First-principles data

transition-state theory on r2SCAN+rVV10 run on α-cristobalite SiO2(101) with 4.9 single silanols per nm², reaction O-SiMe2(NMe2)* + H2O → O-SiMe(NMe2)(OH)* + CH4 (co-reactant's ligand exchange; following O-H* + SiMe2(NMe2)2 → O-SiMe2(NMe2)* + HNMe2; the grafted Si is bonded to one O of the surface), 1.63 nm² cell (remark: this method missed its lab check on barriers; a higher saddle may lie on the way) finished: log10 of the rate constant of crossing the barrier in s⁻¹ (from the adsorbed state, 300 °C) = -7.3, log10 of the rate constant of crossing the barrier in s⁻¹ (from the adsorbed state, 400 °C) = -4.3
transition-state theory on RPBE//r2SCAN+rVV10 run on chlorine-covered silicon (001)-2×1 surface with its in-plane lattice parameter changed by +3.0%, reaction Ge (second layer) + Si (top layer) → Ge (top layer) + Si (second layer) (direct exchange between the top two layers; the two bonded atoms swap places directly, with no adatom or vacancy to help), 2.51 nm² simulation cell (remark: not checked against measurements) finished: log10 of the rate constant of crossing the barrier in s⁻¹ (400 °C) = -10.9, log10 of the rate constant of crossing the barrier in s⁻¹ (600 °C) = -5.3, log10 of the rate constant of crossing the barrier in s⁻¹ (800 °C) = -1.8, log10 of the rate constant of crossing the barrier in s⁻¹ (1000 °C) = 0.6
transition-state theory on ωB97M-V//r2SCAN+rVV10 with a CCSD(T) cluster correction run on H-covered Si(110), reaction GeCl2(g) + H* → GeHCl2* (insertion in a surface bond) at a surface Si atom, 1.25 nm² cell (remark: not checked against measurements) finished: log10 of the rate constant of crossing the barrier in s⁻¹ (from the adsorbed state, 800 °C) = 6.1, log10 of the rate constant of crossing the barrier in s⁻¹ (from the adsorbed state, 1000 °C) = 7.1